First-principles data

Crystal & Functional & Calculated density [g/cm^3] & Energy relative to the most stable decomposition products [meV/atom] & Cohesive energy (E_coh) [eV/atom] & DOS at EF [per eV per atom] & measured \\
\hline
CrB-type AlHf & r²SCAN & 9.09 & 20 & 5.43 & 0.51 & density = 9.07 g/cm³ (Bf type, powder, X-ray density from cell) \\